Pd5Se (C2/m), (100) surface, 7.7 Å film / r2SCAN+SOC / work function 4.91 eV
tetragonal NbMoO4 (100) surface (I-4m2, #119), 7.9 Å film / rev-vdW-DF2 / work function 4.08 eV
tetragonal Sc3Zn2Ga (110) surface (P4/mmm, #123), 4.7 Å film / HSEsol / work function 3.81 eV
tetragonal ordered Sr0.5Ca1.5Zn (110) surface (P4mm, #99), 10.5 Å film / optPBE-vdW / work function 3.04 eV
tetragonal Zr4AuAg (101) surface (P4/mmm, #123), 12.5 Å film / DFT (r2SCAN) / work function 3.24 eV
trigonal Ta2W (10-10) surface (P-3m1, #164), 7.9 Å film / DFT-PBEsol / work function 3.99 eV
hexagonal Ta4AuSiC2 (11-20) surface (P-6m2, #187), 4.8 Å film / DFT-PBEsol / work function 4.26 eV
BaRh2B2 (I4/mmm), (101) surface, 7.3 Å film / rev-vdW-DF2 / work function 4.02 eV
tetragonal NbSn2 (100) surface (I4/mmm, #139), 9.1 Å film / r2SCAN+SOC / work function 4.39 eV
Ge2Bi2Se5, substitutional Br impurity at the Se site (BrSe) (next to 3 Bi) in a sheet, 20% Br / SCAN (remark: doubtful) / work function 4.41 eV
cubic ordered LaIn0.5Ga0.5 (110) surface (Fm-3m, #225), 16.2 Å film / v2-sregTM / work function 3.05 eV
rhombohedral Pd3AuSn6 (11-20) surface (R-3m, #166), 8.8 Å film / rev-vdW-DF2 / work function 4.58 eV
CoPt, slab cut parallel to the (10-10) plane, about 9 Å thick, with Al for the outermost Pt / HSE03 / work function 4.96 eV
orthorhombic RuIrCo3 (010) surface (Imm2, #44), 3.5 Å film / DFT (r2SCAN) (remark: doubtful) / work function 4.65 eV
tetragonal BaMn2C2 (101) surface (I4/mmm, #139), 10.2 Å film / DFT-PBEsol / work function 3.67 eV
rhombohedral ordered Sr0.5Ca0.5Sn3 (10-11) surface (R-3m, #166), 11.5 Å film / N12 / work function 3.00 eV
Y2Pd2In, slab cut parallel to the (100) plane, about 8 Å thick / hybrid DFT (HSE06) / work function 3.03 eV
orthorhombic Mg8AuAl2 (001) surface (Immm, #71), 14.3 Å film / hybrid DFT (HSE06) / work function 4.03 eV
tetragonal TaSe4 (110) surface (P4/mcc, #124), 12.5 Å film / DFT (r2SCAN) (remark: doubtful) / work function 4.05 eV
B19 VPt (001) surface (Pmma, #51), 19.0 Å film / optB86b-vdW / work function 5.21 eV
Au3AgSn3 (R-3), (0001) surface, 11.5 Å film / hybrid DFT (HSE06) / work function 4.34 eV
tetragonal Fe4Co4Ni5 (100) surface (I4/m, #87), 8.9 Å film / DFT (r2SCAN) / work function 4.23 eV
Sr2Pt3Zn6, slab cut parallel to the (10-10) plane, about 13 Å thick (on the ordered crystal's own axes), with Pd for the outermost Pt / DFT (r2SCAN) / work function 3.14 eV
orthorhombic Co5Cu2 (100) surface (Immm, #71), 3.7 Å film / DFT-PBEsol / work function 4.45 eV